Computed values

r2SCAN meta-GGA gives the (10-10) surface of BaTiO3 (P63/mmc) (ending in half a plane of Ba2O2 over 2 O) a shift of the outer O atoms toward the vacuum, relative to the slab midplane of -0.08 Å and a shift of the outer Ba atoms toward the vacuum, relative to the slab midplane of -0.17 Å.
r²SCAN+rVV10 gives the (110) surface of Ba9La2S12 (C2/m) (ending in S over Ba, S, Ba, S and Ba) a shift of the outer S atoms toward the vacuum, relative to the slab midplane of -0.30 Å.
r2SCAN meta-GGA predicts that the (0 1 0) facet of CrB-type MoB (top layer B, then Mo) has a shift of the outer B atoms toward the vacuum, relative to the slab midplane of -0.27 Å.
r2SCAN meta-GGA gives the (0 1 0) facet of BaNi$_2$Ge$_2$ (Pnma) (top layer half a plane of Ba, then Ge) a shift of the outer Ba atoms toward the vacuum, relative to the slab midplane of -0.36 Å.
r2SCAN meta-GGA predicts that the (1 0 0) facet of Sr$_2$CuF$_6$ (Cmce) (top layer half a plane of Cu, then 2 F) has a shift of the outer Cu atoms toward the vacuum, relative to the slab midplane of -0.99 Å.
r²SCAN+rVV10 predicts that the (1 1 0) facet of Cs$_2$Te$_2$ (Pbam) (top layer Cs, then Te) has a shift of the outer Cs atoms toward the vacuum, relative to the slab midplane of -0.25 Å.
r2SCAN meta-GGA gives the (011) surface of ZnScInS4 (Imma) (ending in half a plane of In over Zn) a shift of the outer In atoms toward the vacuum, relative to the slab midplane of -0.42 Å.
r2SCAN meta-GGA predicts that the (11-1) surface of CaNbF7 (P21/m) (ending in F over 3 F) has a shift of the outer F atoms toward the vacuum, relative to the slab midplane of 0.18 Å.
r2SCAN meta-GGA predicts that the (101) surface of BaZnPF (P4/nmm) (ending in Ba over ZnF) has a shift of the outer Ba atoms toward the vacuum, relative to the slab midplane of -0.08 Å.
r2SCAN meta-GGA gives the (1 0 0) facet of Ru$_6$AlSi$_5$ (Immm) (top layer Ru$_6$AlSi$_5$, then Ru$_6$AlSi$_5$) a shift of the outer Ru atoms toward the vacuum, relative to the slab midplane of -0.07 Å, a shift of the outer Al atoms toward the vacuum, relative to the slab midplane of 0.13 Å and a shift of the outer Si atoms toward the vacuum, relative to the slab midplane of -0.01 Å.
r2SCAN meta-GGA gives the (1 3 1) facet of CuMg$_5$O$_6$ (C2/m) (top layer CuMg$_5$O$_6$, then CuMg$_5$O$_6$) a shift of the outer Mg atoms toward the vacuum, relative to the slab midplane of -0.01 Å, a shift of the outer O atoms toward the vacuum, relative to the slab midplane of 0.05 Å and a shift of the outer Cu atoms toward the vacuum, relative to the slab midplane of 0.11 Å.
r2SCAN meta-GGA predicts that the (1 1 0) facet of AgHg$_2$GaS$_4$ (I-42m) (top layer half a plane of Hg, then S) has a shift of the outer Hg atoms toward the vacuum, relative to the slab midplane of -0.89 Å.